DFT results

tetragonal Cs2GeCl2At2 (space group #139) / DFT-r2SCAN / computed E_gap 1.80 eV
tetragonal Hf3Ti3Ru4Ir2 (space group #123) / PBEsol+DMFT / computed E_gap 0.00 eV
Ga5P2AsSb2 (space group I-4m2) / HSEsol / computed E_gap 0.96 eV
triclinic C4H5NO4S (space group #2), +3% equibiaxial strain in (001) / B3LYP / computed E_gap 5.37 eV
monoclinic Li2HgSiSSe3 (space group #8) / evGW@r2SCAN / computed E_gap 2.99 eV
triclinic C14H16Cl2N2O6 (space group #2), under 1 GPa pressure / DD-RSH-CAM / computed E_gap 4.14 eV
InAl3P3Sb (space group Pmm2) / HSE06@PBE / computed E_gap 1.53 eV
tetragonal UAuSb2 (space group #129), +1% equibiaxial strain in (001) / HSEsol / computed E_gap 0.00 eV
triclinic SnGeSe2 (space group #2) / SCAN / computed E_gap 0.00 eV
CaNiO2 (space group P4/mmm) / DFT-HSE06 (remark: doubtful) / computed E_gap 1.61 eV
cubic Cs2ThI6 (space group #225) / r2SCAN+SOC / computed E_gap 3.20 eV
C7H5N (space group Pc) / GW (G0W0 from r2SCAN) / computed E_gap 6.18 eV
orthorhombic Rh7Pt (space group #42) / LAK / computed E_gap 0.00 eV
VPO5 (space group P4/nmm), started as P4/n / DSH / computed E_gap 4.30 eV
monoclinic Ba2MnB2O6 (space group #12), alternating spin-up and spin-down (001) planes / MS1 / computed E_gap 3.10 eV
orthorhombic VFeIrNi (space group #47), -1% equibiaxial strain in (001) / HLE17 (remark: doubtful) / computed E_gap 0.00 eV
trigonal PdIr2Si2 (space group #164) / DFT-r2SCAN / computed E_gap 0.00 eV
In2PSb (space group P3m1) / HSE12s / computed E_gap 0.00 eV
trigonal VSeTe (space group #164) / HSE06+D3(BJ) / computed E_gap 0.00 eV
Hf3ZrRu4 (space group C2/m) / DFT-HSE06 / computed E_gap 0.00 eV
monoclinic La2Ti2O7 (lanthanum dititanate) (space group #12) / DFT-HSE06 / computed E_gap 5.72 eV; vs measured: La2Ti2O7 (P21): optical gap 4.0 eV
monoclinic C5H8F4N2O (space group #15) / optB88-vdW / computed E_gap 4.35 eV
triclinic CF5NS2 (space group #2), under 6 GPa pressure / HSE06+D3 / computed E_gap 4.39 eV
CoAu3Al4 (space group P-3m1), on the lattice of CoAu3Sn4 / HSE12s+SOC / computed E_gap 0.00 eV